* loss of one H atom from adsorbed CH3NCH2CHN(CH2)CH3 to the Co/Si-terminated CoSi(100) surface, leaving CH3N(CH2)CHCHNCH3* and H*: harmonic transition-state theory on optB88-vdW//rev-vdW-DF2 (remark: the same calculation in rev-vdW-DF2 missed its lab check on barriers) log10 of the forward rate constant in s⁻¹ (200 °C) 3.2, log10 of the forward rate constant in s⁻¹ (300 °C) 5.0, log10 of the forward rate constant in s⁻¹ (400 °C) 6.3, log10 of the backward rate constant in s⁻¹ (300 °C, per site at unit coverages) 3.2
* Ir–F bond scission in IrF* to give Ir* and F* on O-modified Ir(111) (7.8 O adatoms per nm²), 1.03 nm² cell: harmonic transition-state theory on rev-vdW-DF2 (remark: this method missed its lab check on clean surfaces' barriers; the barrier may be too high, as the path starts above the reactants' lowest state) log10 of the forward rate constant in s⁻¹ (200 °C) 2.5, log10 of the forward rate constant in s⁻¹ (300 °C) 4.2, log10 of the forward rate constant in s⁻¹ (400 °C) 5.4, log10 of the backward rate constant in s⁻¹ (300 °C, per site at unit coverages) 6.0
* NO* dissociation to N* and O* on the Al/Ir-terminated IrAl(110) surface: harmonic transition-state theory on rev-vdW-DF2 (remark: this method missed its lab check on barriers) log10 of the forward rate constant in s⁻¹ (200 °C) 7.5, log10 of the forward rate constant in s⁻¹ (300 °C) 8.3, log10 of the forward rate constant in s⁻¹ (400 °C) 8.8, log10 of the backward rate constant in s⁻¹ (300 °C, per site at unit coverages) -5.9
* reaction CH4* → CH3* + H* on Al-terminated θ-CuAl2(001) precovered with 8.2 CH3 per nm², 1.46 nm² cell: harmonic transition-state theory on r2SCAN+rVV10//rev-vdW-DF2 (remark: the same calculation in rev-vdW-DF2 missed its lab check on clean surfaces' barriers; the surface itself rearranges) log10 of the forward rate constant in s⁻¹ (200 °C) -14.4, log10 of the forward rate constant in s⁻¹ (300 °C) -10.3, log10 of the forward rate constant in s⁻¹ (400 °C) -7.4, log10 of the reaction probability per collision from the gas (300 °C, if the layer doesn't block it) -21.8
* the reaction H2* + F* → HF* + H* on Si-terminated PtSi(011) (axes b < a < c): harmonic transition-state theory on r2SCAN+rVV10//rev-vdW-DF2 (remark: the same calculation in rev-vdW-DF2 missed its lab check on barriers) log10 of the forward rate constant in s⁻¹ (200 °C, per site at unit coverages) -7.5, log10 of the forward rate constant in s⁻¹ (300 °C, per site at unit coverages) -4.5, log10 of the forward rate constant in s⁻¹ (400 °C, per site at unit coverages) -2.5, log10 of the backward rate constant in s⁻¹ (300 °C, per site at unit coverages) 6.3
* reaction CH3* → CH2* + H* on Al/Ni-terminated NiAl(110) precovered with 8.5 CH3 per nm², 0.94 nm² cell: harmonic transition-state theory on r2SCAN+rVV10//rev-vdW-DF2 (remark: the same calculation in rev-vdW-DF2 missed its lab check on clean surfaces' barriers; the layer rearranges into a higher form than its reference, and a lower one may exist) log10 of the forward rate constant in s⁻¹ (200 °C) 5.3, log10 of the forward rate constant in s⁻¹ (300 °C) 6.7, log10 of the forward rate constant in s⁻¹ (400 °C) 7.7, log10 of the backward rate constant in s⁻¹ (300 °C, per site at unit coverages) 8.4
* H-transfer step from adsorbed MoO(OH) to the Mo(111) surface, MoO(OH)* → MoO2* + H*: harmonic transition-state theory on r2SCAN+rVV10//rev-vdW-DF2 (remark: the same calculation in rev-vdW-DF2 missed its lab check on barriers) log10 of the forward rate constant in s⁻¹ (200 °C) 5.6, log10 of the forward rate constant in s⁻¹ (300 °C) 6.9, log10 of the forward rate constant in s⁻¹ (400 °C) 7.8, log10 of the backward rate constant in s⁻¹ (300 °C, per site at unit coverages) -0.7
* the reaction N2* → 2 N* on Ru(10-15): harmonic transition-state theory on RPBE//rev-vdW-DF2 log10 of the forward rate constant in s⁻¹ (200 °C) 7.4, log10 of the forward rate constant in s⁻¹ (300 °C) 8.4, log10 of the forward rate constant in s⁻¹ (400 °C) 9.1, log10 of the backward rate constant in s⁻¹ (300 °C, per site at unit coverages) -3.2, log10 of the reaction probability per collision from the gas (300 °C) -7.5
* the reaction CH3NH* → CH3* + NH* on Al-terminated Al3Ta(110): harmonic transition-state theory on optB88-vdW//rev-vdW-DF2 (remark: the same calculation in rev-vdW-DF2 missed its lab check on barriers; the program warned about an electronic state) log10 of the forward rate constant in s⁻¹ (200 °C) -5.5, log10 of the forward rate constant in s⁻¹ (300 °C) -2.0, log10 of the forward rate constant in s⁻¹ (400 °C) 0.5, log10 of the backward rate constant in s⁻¹ (300 °C, per site at unit coverages) -7.2
* splitting of chemisorbed Ni(CO) into a nickel adatom and adsorbed CO on NiSi(111) with a mixed nickel/silicon termination: harmonic transition-state theory on optB88-vdW//rev-vdW-DF2 (remark: the same calculation in rev-vdW-DF2 missed its lab check on barriers) log10 of the forward rate constant in s⁻¹ (200 °C) -1.0, log10 of the forward rate constant in s⁻¹ (300 °C) 1.4, log10 of the forward rate constant in s⁻¹ (400 °C) 3.1, log10 of the backward rate constant in s⁻¹ (300 °C, per site at unit coverages) 9.0
* the reaction cyclo[CH2CH2CH2CH2CH2CH2]* → cyclo[CH2CH2CH2CH2CH2CH]* + H* on Si-terminated C54-TiSi2(111): harmonic transition-state theory on rev-vdW-DF2 (remark: this method missed its lab check on barriers) log10 of the forward rate constant in s⁻¹ (200 °C) -2.3, log10 of the forward rate constant in s⁻¹ (300 °C) 0.2, log10 of the forward rate constant in s⁻¹ (400 °C) 1.9, log10 of the backward rate constant in s⁻¹ (300 °C, per site at unit coverages) 1.4, log10 of the reaction probability per collision from the gas (300 °C) -11.5
* the reaction SiHF3* → SiF3* + H* on Si-terminated IrSi(011) (axes b < a < c): harmonic transition-state theory on RPBE//rev-vdW-DF2 (remark: the reactant is unbound in this method, so this means little) log10 of the forward rate constant in s⁻¹ (200 °C) 8.8, log10 of the forward rate constant in s⁻¹ (300 °C) 9.3, log10 of the forward rate constant in s⁻¹ (400 °C) 9.6
* the reaction CoO* → Co* + O* on Co(0001): harmonic transition-state theory on RPBE//rev-vdW-DF2 (remark: the saddle has no imaginary mode on a rigid slab) log10 of the forward rate constant in s⁻¹ (200 °C) 11.7, log10 of the forward rate constant in s⁻¹ (300 °C) 11.8, log10 of the forward rate constant in s⁻¹ (400 °C) 11.9, log10 of the backward rate constant in s⁻¹ (300 °C, per site at unit coverages) 9.7
* splitting of surface-bound Ta(NH)F2 into surface-bound TaF2 and NH on the nitrogen-terminated (10-11) face of the epsilon phase of TaN: harmonic transition-state theory on r2SCAN+rVV10//rev-vdW-DF2 (remark: the same calculation in rev-vdW-DF2 missed its lab check on barriers; the saddle has no imaginary mode on a rigid slab) log10 of the forward rate constant in s⁻¹ (200 °C) 4.7, log10 of the forward rate constant in s⁻¹ (300 °C) 6.0, log10 of the forward rate constant in s⁻¹ (400 °C) 7.0, log10 of the backward rate constant in s⁻¹ (300 °C, per site at unit coverages) 7.6
* surface reaction cyclo[CH(SiH3)CHCHCHCH](ads) → Cp(ads) + SiH3(ads) on Si-terminated MnP-type RhSi(011) (b < a < c setting): harmonic transition-state theory on RPBE//rev-vdW-DF2 (remark: a pose with a barely broken bond is lower; it probably has a faster way to split; only an estimate, as no saddle converged) log10 of the forward rate constant in s⁻¹ (200 °C) 9.4, log10 of the forward rate constant in s⁻¹ (300 °C) 10.2, log10 of the forward rate constant in s⁻¹ (400 °C) 10.7
* N(CH3)2* → CH3NCH2* + H* on the Al-terminated RuAl(100) surface: harmonic transition-state theory on r2SCAN+rVV10//rev-vdW-DF2 (remark: the same calculation in rev-vdW-DF2 missed its lab check on barriers) log10 of the forward rate constant in s⁻¹ (200 °C) 1.3, log10 of the forward rate constant in s⁻¹ (300 °C) 3.5, log10 of the forward rate constant in s⁻¹ (400 °C) 5.0, log10 of the backward rate constant in s⁻¹ (300 °C, per site at unit coverages) 8.3